Simulation summary

A F–F defect pair (F_O–F_O) in wurtzite beryllium oxide [P6₃mc] (net charge 0 e) was studied in DFT-r2SCAN (remark: such values missed their lab check, which had only other elements; functionals differ on Be's initial-state shifts), where its initial-state ΔEB(Be 1s), defective minus perfect crystal, for a single atom 3.0 Å from the defect centre (lower signed value of 2 site types there) equals -0.86 eV, its initial-state chemical shift of the beryllium 1s binding energy, referenced to the perfect lattice, for the atom with the higher value of 2 distinct kinds lying 3.0 Å from the centre of the defect equals 0.18 eV and its Be 1s EB(defective) − EB(pristine) in the initial-state picture for an atom 3.9 Å from the defect centre equals -0.46 eV.

Within DFT-HSE06, an Ir substitutional on Ti in rhombohedral PZT 50/50 [R3m] (Δμi = 0 for all elements, relative to the elemental phases) (remark: a hybrid suits this metal reservoir poorly; not checked against measurements) is found to have a ΔEf(q = -1) with the Fermi energy at the VBM of 9.65 eV and a ΔEf(q = -5) with the Fermi energy at the VBM of 22.21 eV.

Within rev-vdW-DF2, adsorbed O₂ on Rh(100) (remark: this method missed its lab check on binding energies) is found to have a harmonic Gibbs free energy of adsorption at 10 Pa and 200 °C of -0.73 eV, a harmonic Gibbs free energy of adsorption at 10 Pa and 300 °C of -0.49 eV and a harmonic Gibbs free energy of adsorption at 10 Pa and 400 °C of -0.25 eV.

Within harmonic transition-state theory on r²SCAN+rVV10//rev-vdW-DF2, SiHI₃* scission to SiHI₂* + I* over Ni-terminated δ-phase Ni₂Si (100) (lattice axes b < a < c) carrying 2.9 preadsorbed PF₃ per nm² (A = 1.05 nm²) (remark: the same calculation in rev-vdW-DF2 missed its lab check on clean surfaces' barriers; the layer rearranges into a higher form than its reference, and a lower one may exist) is found to have a lg(k_rev/s⁻¹) at 300 °C, site-normalised, unit coverages of 0.7 and a log10(reaction probability per collision from the gas) at 300 °C, site blocking by the layer ignored of 0.0.

the aqueous cleavage of the Mo-N bond of MoO2(OH)-NHMoO2OH (a cluster model of the oxidised surface of a nitride of Mo) by water (3 further explicit waters, in pure water, hydrolysis) was studied in r²SCAN-D4/SMD//B3LYP-D4 (remark: this method missed its lab check; the metal has fewer neighbors than in many solids, so may react far more easily than its film; the metal may hold too few waters; ωB97M-V's barriers on metals are below measured ones; forms with a further bridge, which can be much lower, were left out), where its ΔG‡(25 °C, largest rise from reactants or any earlier minimum) equals 6.9 kJ/mol and its log₁₀(k_TST/s⁻¹) per bond (pure H₂O, 25 °C) equals 11.6.

Within HSE06 on r²SCAN geometries, the recoil ejection of H from the surface of hydroxylated m-HfO₂(1̄11) slab, 2.3 OH nm⁻² terminal and 2.3 OH nm⁻² bridging (1.31 nm² slab at 0 K, outermost H launched along the outward normal, 1 bond to substrate O) (remark: not checked against measurements) is found to have a rigid dissociation energy for loss of neutral H (no atoms relaxed) of 5.08 eV.

A Mn substitutional on Si in orthorhombic disilicon dinitride oxide [Cmc2₁] (charge -2, spin 5/2, about C1 symmetry, nucleus: Si with 1 O at 1.64 Å and 3 N at 1.65 to 1.75 Å, 3.07 Å from the atom with the most spin) was studied in r²SCAN on HSE06 geometries (remark: the isotropic part lacks core polarization), where its isotropic ²⁹Si hyperfine parameter A_iso equals -3.65 MHz and its anisotropic ²⁹Si hyperfine constant b (A∥ = a + 2b) equals -0.49 MHz.

A Zn atom (bonded to 4 O; 3.45 Å from the defect) at an O vacancy (charge 0; the missing O was bonded to 2 Ga and 1 Zn; nearest metals Ga at 1.6 Å, Ga at 1.9 Å, Zn at 2.6 Å, Ga at 3.0 Å and Ga at 3.1 Å) in amorphous In-Ga-Zn oxide (In:Ga:Zn = 1:2:1) was studied in DFT-r2SCAN (remark: such values missed their lab check; a learned potential made the glass), where its ⁶⁷Zn NMR quadrupolar coupling parameter C_Q equals -37.3 MHz and its asymmetry ηQ of the quadrupole coupling tensor equals 0.20.

A vanadium interstitial in hexagonal titanium diboride [P6/mmm] was studied in RPBE on r²SCAN geometries (remark: not checked against measurements; may not be converged with the cell's size), where its solution energy of V relative to bulk V equals 9.71 eV.

Within rev-vdW-DF2, Os₃(CO)₁₀ClH in solid form (crystalline molecular solid, P1̄ symmetry, primitive-cell Z = 2) (remark: this method missed its lab check on differences between like compounds; this functional's sublimation energies depend on the pseudopotentials) is found to have a ΔE_sub (static, no vibrations) of 103.4 kJ/mol, an enthalpy of sublimation at 298 K of 98.8 kJ/mol, an energy required to separate the crystal into isolated molecules frozen at their crystal geometry of 106.2 kJ/mol and a single-molecule energy change on optimisation in vacuo from the solid-state geometry of -2.8 kJ/mol.

a single S atom inserted into amorphous Ta₄N₅ (in one cell, at the highest saddle of the easiest endless path, with nearby atoms N 1.60, Ta 2.45, Ta 2.47, Ta 2.66, Ta 2.92, Ta 3.12 Å away) was studied in DFT-r2SCAN (remark: a learned potential made the glass), where its q_Bader(S) equals 0.04 e, its approximate partial atomic volume of sulfur equals 17.5 Å³ and its max. host atom displacement (N moves most) equals 0.99 Å.

An O atom (neighbours Ga at 1.86 Å (which has 4 O), Zn at 1.98 Å (4 O), Zn at 2.00 Å (5 O)) in amorphous Ga-Zn oxide (Ga:Zn = 2:1) (defect-free, quenched sample 3, 1 eV broadening, energy scale calibrated to ZnO's measured peak) was studied in r²SCAN with half a core hole (remark: such values missed their lab check; a learned potential made the glass), where its onset energy of the oxygen K-edge NEXAFS spectrum at the 0.25 Mb level equals 531.74 eV, its O K-edge XAS centroid (528–548 eV) equals 538.95 eV, its energy of the 1st of 3 peaks in the oxygen K-edge X-ray absorption spectrum equals 536.8 eV, its position of the 2nd of 3 oxygen K-edge absorption peaks equals 538.4 eV and its energy position of peak 3 of 3 in the O K-edge absorption spectrum equals 543.4 eV.

Within HSE06 ΔSCF on r²SCAN+rVV10 geometries, a surface Al atom (bonded to 3 N, and to I of the adsorbate; level with the adsorbate-free surface's top heavy atom) beside intact adsorbed SiH2I2 on bare AlN(101̄0) surface (surface coverage 1.08 nm⁻²) (remark: its lab check passed, but had no case like this; its calibration, in a metal, may not carry over; at best metastable, as a reacted form is lower) is found to have an Al 2p3/2 binding energy (referenced to the vacuum level of the adsorbate-free surface, calibrated to one measured line) of 77.87 eV.

Randomly placed Co atoms on Si sites in CoSi [P213] (3.1 per 100 lattice sites, or 6% of the Si sites, begun with parallel moments) was studied in LDA on PBEsol geometries, where its mean absolute local magnetic moment equals 0.08 Bohr magnetons and its highest absolute value of the atom-resolved magnetic moments mi equals 1.54 Bohr magnetons.

Within r²SCAN ΔSCF on r²SCAN+rVV10 geometries, a surface Zn atom (bonded to 3 O, and to S of the adsorbate; 1.2 Å below the adsorbate-free surface's top heavy atom) beside the adsorbed product of the step OH* + H2S → SH* + H2O on hydroxylated wurtzite ZnO(0001) surface with 5.6 OH per nm² in bridge sites (surface coverage 0.92 nm⁻²) (remark: its lab check passed, but had no case like this; the slab has an unscreened polarization field; the slab's own field lowers the top's lines by roughly 0.2 eV against the substrate's; its calibration, in a metal, may not carry over; the product may have lower forms) is found to have a Zn 2p3/2 binding energy (referenced to the vacuum level of the adsorbate-free surface, calibrated to one measured line) of 1023.92 eV.

Within rev-vdW-DF2, SiHCl₃ on Si-terminated CoSi₂(111) with 1.3 iPr-amd nm⁻² preadsorbed (1.49 nm² cell, iPr-amd: N,N'-diisopropylacetamidinate) (remark: this method missed its lab check on clean surfaces; the clean surface's cell may differ in width) is found to have a change in adsorbate binding energy from the clean surface (positive = weakened, negative = strengthened) of -0.03 eV.

Within DFT-PBEsol, S_Pt at the 60° 1/2⟨110⟩ dislocation in cubic platinum [Fm3̄m] (b = 1/2⟨110⟩, ξ ∥ ⟨110⟩, (111) glide plane, defect repeated periodically every 8.3 Å along the line) is found to have a bulk value of the shortest S bond length of 2.33 Å and a net charge on the sulfur atom from Löwdin population analysis, in the bulk of 0.02 e.

An O atom (bonded to 1 Ga and 2 Zn; 3.20 Å from the defect) at interstitial H (charge -1; as a hydroxyl; nearest metals Zn at 2.3 Å, Zn at 2.5 Å, Zn at 2.6 Å, Zn at 2.6 Å and Ga at 2.8 Å) in amorphous ternary oxide containing gallium and zinc in a mole ratio of 1 to 1 was studied in LAK on r²SCAN geometries (remark: such values missed their lab check; a learned potential made the glass; metals trap two of the electrons), where its ¹⁷O quadrupole coupling constant (C_Q) equals 3.77 MHz.

a Si dangling bond back-bonded to three Si atoms near the HfSiO₄/Si(001) interface (0.6 Å into the Si from interface 1, the upper (001) face of Si against HfSiO4, total charge 0, reaction: Si-H + HCl → Si-Cl + H2) was studied in DFT-r2SCAN (remark: one path at one site in one model; only H's modes are counted; not checked against measurements), where its zero-point energy contribution to the forward reaction barrier for hydrogen (¹H) equals -0.050 eV, its zero-point correction to the forward migration or reaction barrier for ²H equals -0.035 eV, its zero-point vibrational energy correction to the reverse activation barrier, ordinary hydrogen (¹H) equals 0.009 eV, its zero-point correction to the reverse barrier with deuterium equals 0.006 eV, its zero-point energy contribution to ΔE of reaction, with hydrogen equals -0.058 eV and its reaction ZPE change, products minus reactants, with D equals -0.041 eV.

SiHCl3 adsorbed on Si(110), with one H on each top Si atom (coverage 0.80 per nm², intact) was studied in r²SCAN+rVV10, where its adsorption-induced deformation energy of the surface equals 0.00 eV, its distortion energy of the adsorbate, E_dist,ads equals 0.00 eV, its adsorbate-surface interaction energy relative to the deformed fragments equals -0.28 eV, its non-local van der Waals contribution to the adsorption energy equals -0.22 eV, its change in vibrational zero-point energy (ZPE) due to adsorption equals 0.01 eV and its maximum adsorbate vibrational wavenumber (harmonic approximation) equals 2300 cm^-1.

the bond-breaking step Ir(CH₂CHCH₂)₃* → Ir(CH₂CHCH₂)₂(CH₂CHCH)* + H* on oxygen-precovered iridium (111), 5.0 O nm⁻² (A = 1.61 nm²) was studied in rev-vdW-DF2 (remark: this method missed its lab check on clean surfaces' barriers; the barrier may be far too high, as the top wasn't joined to the reactant; the barrier may be too low, as DFT didn't follow the whole path; any barrier to entering the layer is left out; no saddle, as the path falls straight to the products), where its energy of the highest point on the proposed path relative to the gas-phase reactant equals -1.07 eV.

The band of the Si-N stretch of NH2 bonded to Si (3 modes per cell) at the reacting site before the step N-H* + Hf(OMe)4 → N-Hf(OMe)3* + MeOH on (0001)-oriented β-Si₃N₄ with 6.0 NH₂ and 6.0 NH surface species per nm² (simulation cell of 1.5 nm²) was studied in DFT-PBEsol (remark: such values missed their lab check in r2SCAN+rVV10), where its harmonic vibrational frequency (intensity-weighted average) equals 821 cm^-1.

A F–In defect pair (Fᵢ–In_Ge) in diamond-cubic germanium (at the measured lattice, charge 0, atom: F with 1 Ge at 1.85 Å and 1 In at 2.14 Å, part of the defect) was studied in HSE06 ΔSCF on r²SCAN geometries (remark: such values missed their lab check, which had only other elements; one k-point can split like atoms by about 0.3 eV), where its F 1s core-level binding energy shift relative to interstitial F in charge state -1 equals 3.03 eV.

InP(110) slab, initially bare, with O surface coverage of 8.2 atoms per square nanometre (cell area 1.47 nm²) was studied in r²SCAN+rVV10 (remark: a rebuilt layer, which a real surface needn't reach), where its N_broken (back bonds, per cell) equals 14.

the reaction AlH2(EtCp)* → AlH2* + (EtCp)* on Al-terminated NiAl(100) was studied in harmonic transition-state theory on optB88-vdW//rev-vdW-DF2 (remark: the same calculation in rev-vdW-DF2 missed its lab check on barriers; the barrier may be far too high, as the top wasn't joined to the reactant; no saddle, as the path falls straight to the products), where its lg(k_rev/s⁻¹) at 300 °C, site-normalised, unit coverages equals 4.6 and its log₁₀ of the surface reaction probability per collision from the gas phase at 300 °C equals 0.0.

Within r²SCAN + defect scattering theory, Cl at a vacancy of Al near Al on Li's site in Al3Li [Pm-3m] (remark: not checked against measurements) is found to have a Δρ0/c in the dilute limit of 13.8 μΩ cm per at.%.

Within DFT-PBEsol, polar orthorhombic (Pca21) Hf0.5Zr0.5O2 with Lu on 6.25% of the cation sites and compensating vacancies on 1.56% of the O sites ((111) film at 0% biaxial strain, one quasi-random Hf15Zr15Lu2O63 cell, uniform polarization reversal with oxygen crossing the cation planes, through Pbcm) (remark: the same calculation in r2SCAN+rVV10 missed its lab check; real films switch at far lower fields) is found to have an intrinsic Ec from the steepest slope of the path (forward) of 18.3 MV/cm and an intrinsic Ec from the steepest slope of the path (backward) of 17.1 MV/cm.

Within DFT-r2SCAN, anatase TiO2 (I41/amd) with Cl on 0.781% of the O sites (4.6×10²⁰ cm⁻³) (periodic array of neutral dopants, at the undoped r2SCAN lattice, site symmetry m, no spin-orbit coupling) (remark: not checked against measurements; another form is close in energy, and other methods may prefer it) is found to have a ratio of free-electron concentration to dopant concentration of 1.

interstitial hydrogen close to the interface between SiO₂ and GaN(11̄00) (within amorphous SiO₂, 2.1 Å off interface 1, attached to 1 O in charge state q = +1, to 1 Ga in charge state q = -1) was studied in HISS (remark: one site in one model; its depth differs with its charge; the same calculation in HSE06 missed its lab check), where its (+1/-1) charge transition level above the VBM of GaN equals 3.86 eV.

Within optB88-vdW//rev-vdW-DF2, the Langmuir–Hinshelwood step CH₃OH* + Br* → CH₃O* + HBr* on the (321) surface of Mo precovered with 6.3 Br per nm² (A = 1.11 nm²) (remark: the same calculation in rev-vdW-DF2 missed its lab check on clean surfaces' barriers; it binds differently on the clean surface) is found to have a change in transition-state energy from the clean surface, with both energies relative to the gas of 0.80 eV.

Within DFT-PBEsol, Na-In co-doped wurtzite ZnO with 4.17% Na and 4.17% In on the cation sites (stress-free, single Zn₄₄Na₂In₂O₄₈ special quasirandom structure, collective polarization reversal through the hexagonal-BN-like intermediate) (remark: not checked against measurements) is found to have an activation barrier for ferroelectric switching of 100.4 meV per formula unit, an E_reversed − E_initial (dopants fixed in place) of 3.1 meV per formula unit and a spontaneous polarization Ps (half the switched charge along c) of 83.2 μC/cm2.

An O atom (bonded to 3 In and 1 Zn; 3.27 Å from the defect) at an O vacancy holding one H (charge +1; as H on metal; the missing O was bonded to 1 In and 2 Zn; nearest metals Zn at 1.8 Å, Zn at 1.9 Å, In at 2.4 Å, In at 3.4 Å and Zn at 3.5 Å) in amorphous ternary oxide containing indium and zinc in a mole ratio of 1 to 1 was studied in DFT-r2SCAN (remark: such values missed their lab check; a learned potential made the glass), where its ¹⁷O quadrupole coupling constant (C_Q) equals 2.59 MHz and its asymmetry ηQ of the quadrupole coupling tensor equals 0.80.